{"formula": "β-silicon nitride", "case": "Pb_Si center, charge -1, spin 1/2, about Cs symmetry, nucleus: Si with 4 N at 1.66 to 1.76 Å, 3.22 Å from the atom with the most spin, mean of 2 alike", "xc": "DD-PBE0 on HSE06 geometries", "remark": "this charge is never the stable one", "net unpaired spin inside the atomic Voronoi polyhedron [electrons]": 0.006}
{"formula": "C", "sg": "Fd-3m", "case": "Ag on C's site, charge +1, spin 1, about C3v symmetry, nucleus: C with 4 C at 1.51 to 1.56 Å and 1 Ag at 2.50 Å, 1.51 Å from the atom with the most spin, mean of 3 alike", "xc": "r2SCAN on HSE06 geometries", "net unpaired spin inside the atomic Voronoi polyhedron [electrons]": -0.004}
{"formula": "argutite (germanium dioxide)", "case": "Tc_Ge center, charge +2, spin 1/2, about D2h symmetry, nucleus: Tc with 6 O at 1.88 Å, part of the defect and with the most spin", "xc": "PBEsol on HSE06 geometries", "net unpaired spin inside the atomic Voronoi polyhedron [electrons]": 0.729}
{"formula": "HfZrO₄ (HZO)", "sg": "Pc", "case": "W_Hf-V_Hf pair, polar orthorhombic phase, Hf and Zr in alternate (001) planes, charge -3, spin 1/2, about C1 symmetry, nucleus: Zr with 7 O at 1.94 to 2.46 Å, 3.87 Å from the atom with the most spin", "xc": "HSE06", "net unpaired spin inside the atomic Voronoi polyhedron [electrons]": 0.003, "net s-electron spin within the atom's projector augmented-wave sphere [electrons]": 0.001, "d-projected spin magnetization within the atom's PAW sphere [electrons]": 0.002}
{"formula": "MgO", "sg": "Fm-3m", "case": "Pd on Mg's site, charge -1, spin 1/2, about D4h symmetry, nucleus: Pd with 6 O at 2.24 to 2.38 Å, part of the defect and with the most spin", "xc": "PBEsol on HSE06 geometries", "net unpaired spin inside the atomic Voronoi polyhedron [electrons]": 0.704}
{"formula": "4H-silicon carbide", "case": "substitutional chlorine on the carbon site paired with substitutional vanadium on the silicon site, 4H polytype, charge 0, spin 1, on the quasi-cubic site of C and the quasi-cubic site of Si, about Cs symmetry, nucleus: C with 4 Si at 1.87 to 1.89 Å, 4.04 Å from the atom with the most spin, mean of 4 alike", "xc": "r2SCAN on HSE06 geometries", "net unpaired spin inside the atomic Voronoi polyhedron [electrons]": 0.007}
{"formula": "hafnon (hafnium silicate)", "case": "B_Si-F_O pair, charge -1, spin 1/2, about Cs symmetry, nucleus: B with 3 O at 1.44 to 1.46 Å, part of the defect and with the most spin", "xc": "r2SCAN on HSE06 geometries", "remark": "this charge is never the stable one", "net unpaired spin inside the atomic Voronoi polyhedron [electrons]": 0.401}
{"formula": "ZB indium phosphide", "case": "P_In-Si_In pair, charge +2, spin 1/2, about Cs symmetry, nucleus: In with 4 P at 2.55 to 2.62 Å, 6.15 Å from the atom with the most spin", "xc": "DD-PBE0 on HSE06 geometries", "net unpaired spin inside the atomic Voronoi polyhedron [electrons]": 0.018}